Simulation summary

Hf2PdN in Cmcm, +3% uniaxial strain along [100]
functional: r2SCAN meta-GGA
average DOS within approximately ±0.2 eV of the Fermi level: 0.577 states/eV per atom
strain-induced change in total energy: 9.458 meV per atom
applied uniaxial stress (σ > 0 for tension): 7.051 GPa

Nb3MoC4 in I4/mmm
functional: DFT (PBEsol)
average DOS within approximately ±0.2 eV of the Fermi level: 0.419 states/eV per atom
arithmetic mean of the Voigt and Reuss shear moduli: 206.9 GPa
Hill Young's modulus E_H: 513.4 GPa
elastic tensor component C11: 709.4 GPa
elastic tensor component C12: 147.6 GPa
elastic tensor component C13: 132.9 GPa

Sr2RuS4 in I4/mmm, at 4 GPa
functional: WC
average DOS within approximately ±0.2 eV of the Fermi level: 0.667 states/eV per atom

ZrTi2N in Cmmm
functional: MS-B86bl
average DOS within approximately ±0.2 eV of the Fermi level: 0.435 states/eV per atom
mean carrier speed at the Fermi energy: 3.658 10⁵ m/s